The reaction MoO2Cl2 → MoO2Cl* + Cl* at a full inhibitor layer of butanethiol (bound by BuSH + OH* → C4H9S* + H2O; 3.3 per nm²) on non-crystalline HfO₂ with 6.7 surface OH groups per square nanometer (1.19 nm² surface unit cell) was studied in HSE06-D3(BJ)//r2SCAN+rVV10 (remark: not checked against measurements; from a constrained structure, not a true saddle; one patch of a glass that a learned potential made), where its transition-state energy (relative to the separated reactants) equals -0.88 eV, its activation barrier (from the adsorbed state) equals 0.52 eV and its shift of the transition-state energy by the inhibitor (inhibited less uninhibited surface, each at its best site) equals 0.96 eV.
The reaction O-H* + HfCl4 → O-HfCl3* + HCl at a full inhibitor layer of butylphosphonic acid (bound by BuPO3H2 + OH* → PC4H10O3* + H2O; 4.5 per nm²) on hydroxylated m-ZrO₂(-111) with 4.5 × 10¹⁴ bridging OH/cm² (1.33 nm² surface unit cell) was studied in HSE06-D3(BJ)//r2SCAN+rVV10 (remark: not checked against measurements; from a constrained structure, not a true saddle; the reference layer relaxed to a lower form), where its transition-state energy (relative to the separated reactants) equals 3.26 eV, its activation barrier (from the adsorbed state) equals 4.68 eV and its shift of the transition-state energy by the inhibitor (inhibited less uninhibited surface, each at its best site) equals 6.07 eV.
The reaction Hf(NEtMe)4 → Hf(NEtMe)3* + NEtMe* (Hf(NEtMe)4 = tetrakis(ethylmethylamido)hafnium) at a full inhibitor layer of butanethiol (bound by BuSH → C4H9* + S* + ½ H2; 2.7 per nm²) on bare W(110) (1.48 nm² cell) was studied in optB88-vdW//r2SCAN+rVV10 (remark: not checked against measurements; the inhibitors move aside, over an unknown barrier), where its transition-state energy (relative to the separated reactants) equals 0.86 eV, its shift of the transition-state energy by the inhibitor (inhibited less uninhibited surface, each at its best site) equals 3.54 eV and its reaction energy (from the separated reactants to the adsorbed products) equals 0.48 eV.
Within rev-vdW-DF2//r2SCAN+rVV10, the reaction O-H* + Mo(PhEt)2 → O-Mo(PhEt)(PhEt·H)* (Mo(PhEt)2 = bis(ethylbenzene)molybdenum) at a full inhibitor layer of bis(dimethylamino)dimethylsilane (bound by SiMe2(NMe2)2 + H* → SiC4H12N* + C2H7N; 2.1 per nm²), less one molecule per cell, on non-crystalline SiO₂ with 4.1 surface OH groups per square nanometer (1.45 nm² surface unit cell) (remark: not checked against measurements; a lower path may exist; a spectator ligand has slipped on or left its metal; an unconfirmed saddle; one patch of a glass that a learned potential made; the reference layer relaxed to a lower form; the slab has a lower form) is found to have a transition-state energy (relative to the separated reactants) of 1.76 eV, an activation barrier (from the adsorbed state) of 2.61 eV and a shift of the transition-state energy by the inhibitor (inhibited less uninhibited surface, each at its best site) of 1.81 eV.